Calculated properties

1. SiICH3 adsorbed on Si-terminated t-WSi2(112): rev-vdW-DF2 net charge of the adsorbed species by Bader analysis 0.08 e, ΔWF on adsorption, 1.24 nm² per adsorbate 0.00 eV, highest-frequency harmonic mode of the adsorbate 3027 cm⁻¹
2. amorphous phase of InGaZnO4 (270 K/ps quench), O atom (bonded to 2 In and 1 Ga; to 3 In and 1 Ga without the defect; 2.55 Å from the defect) at an O vacancy holding two H (charge +2; as one H on metal and a hydroxyl; the missing O was bonded to 2 In and 1 Ga; nearest metals Ga at 1.8 Å, In at 2.4 Å, Zn at 2.9 Å, In at 3.0 Å and In at 3.7 Å): r²SCAN (remark: such values missed their lab check; a learned potential made the glass) NQCC C_Q for ¹⁷O 4.24 MHz, asymmetry ηQ of the quadrupole coupling tensor 0.44
3. gaseous Si(OEt)⁻, triplet, anion of: ethoxosilicon: r2SCAN-D4//ωB97X-D3(BJ) (remark: the singlet is spin-contaminated, so the true gap is probably about twice this) singlet–triplet electronic energy gap (ES − ET) 0.14 eV
4. amorphous Si3N4 with 4.3 NH2 and 4.3 NH per nm², reaction C2H3O2* + H* → AcOH at a full inhibitor layer of acetic acid (bound by AcOH + NH2* → C2H3O2* + NH3; 4.3 per nm²), 1.16 nm² cell: transition-state theory on HSE06-D3(BJ)//r2SCAN+rVV10 (remark: r2SCAN+rVV10 missed its lab check on layers' densities and losses; a higher saddle may lie on the way; its edge-sharing tetrahedra may be unusually reactive; one patch of a glass that a learned potential made; the saddle may be that of another motion; the slab has a lower form) Arrhenius Ea of the forward reaction at 250 °C 2.17 eV, 250 °C rate constant in the forward direction, as log10(k/s⁻¹) -8.3, log kb (base 10, backward reaction, s⁻¹) at 250 °C 10.7
5. bare TiN(100), reaction APTES → Si(OEt)2(C3H8N)* + OEt* (APTES = (3-aminopropyl)triethoxysilane), 1.16 nm² cell: r2SCAN+rVV10 (remark: crowded by its periodic images) Si–O separation at the saddle point for the bond that breaks 2.38 angstrom, lower bound on the imaginary frequency of the transition state 62 cm⁻¹, zero-point correction to the TS energy referenced to the separated reactants -0.01 eV
6. reaction of adsorbed Mo(NH2)Br3 to form adsorbed Mo(HBr)(NH)Br2 at the molybdenum/nitrogen-terminated (001) face of beta-phase Mo2N: harmonic transition-state theory on RPBE//rev-vdW-DF2 200 °C forward rate constant, log10(k/s⁻¹) -12.4, 300 °C forward rate constant, log10(k/s⁻¹) -7.8, 400 °C forward rate constant, log10(k/s⁻¹) -4.5, log₁₀ of the backward rate constant kb (s⁻¹) at 300 °C 9.9
7. gas-phase dissociative electron attachment e⁻ + InMe2(NiPr2) → InMe2 + NiPr2⁻: PBE0-D3(BJ)//ωB97X-D3(BJ) (remark: not checked against measurements) thermochemical threshold at 0 K 1.87 eV
8. Si0.5Ge0.5(100)-(2×1), with one H on each dimer atom, O atom (in OH; bonded to H, and to Si of the surface; one of 2 alike) of reacted H2O2 (split into 2 × OH (on Si)), coverage 0.82 per nm²: PBEsol ΔSCF on r2SCAN+rVV10 geometries (remark: not checked against measurements; one random arrangement of the alloy; other products may be lower) O 1s core-level shift with respect to O bound to H and another O in gaseous H2O2 -4.35 eV
9. Cu(CH3CH(CH2)CH3) adsorbed on Al-terminated θ-CuAl2(001): rev-vdW-DF2 shortest bond between an Cu atom of the adsorbate and an Cu atom of the surface 2.42 angstrom, closest Cu(ads)–Al(surf) contact 2.56 angstrom, intra-adsorbate Cu–C bond length 1.97 angstrom, internal C-C bond length of the adsorbate 1.53 angstrom
10. monoclinic HfO2 (P21/c), F on O's site next to interstitial H, charge +1, spin 1/2, on the O site with 3 Hf at a mean 2.08 Å, about C1 symmetry, nucleus: Hf with 7 O at 2.05 to 2.24 Å, 3.34 Å from the atom with the most spin: PBEsol on HSE06 geometries (remark: hardly checked against measurements for such a metal; this charge is never the stable one; the orbital term is left out, and may be large; the isotropic part lacks core polarization) isotropic component of the ¹⁷⁷Hf hyperfine tensor 16.7 MHz, ¹⁷⁷Hf anisotropic hyperfine parameter b (A∥ = a + 2b) -1.04 MHz
11. displacement of 2 H2O from [Pd(H2O)4]²⁺(aq) by C2H7NO(aq) to form [Pd(C2H7NO)(H2O)2]²⁺(aq), ligand, in any protonation state: ethanolamine: ωB97M-V/C-PCM//B3LYP-D4 with no outer waters (remark: the same calculation in ωB97M-V/SMD missed its lab check) log10 of the stability constant at 25 °C 20.3
12. reaction chd* → cyclo[CH2CHCHCHCHCH]* + H* on Si-terminated Mo3Si(110), chd: 1,3-cyclohexadiene: r2SCAN+rVV10//rev-vdW-DF2 (remark: the same calculation in rev-vdW-DF2 missed its lab check) activation energy from the adsorbed reactant 0.74 eV, ETS relative to the gas-phase reactant -0.78 eV